Within r2SCAN + T-matrix and Boltzmann transport, the I_{C} defect in 4H-carborundum (polytype 4H, site C_h, q = +3, N_def = 1E20 cm^-3, carrier scattering excluded, direction-averaged) (remark: this method missed its lab check on dopants that give free carriers; the defect's scattering is probably a little low) is found to have a lattice contribution to thermal conductivity at 300 K including boundary scattering with Lb = 20 nm of 23.3 W/m-K, a lattice contribution to thermal conductivity at 300 K including boundary scattering with Lb = 100 nm of 46.3 W/m-K and a lattice contribution to thermal conductivity at 300 K including boundary scattering with Lb = 1000 nm of 72.0 W/m-K.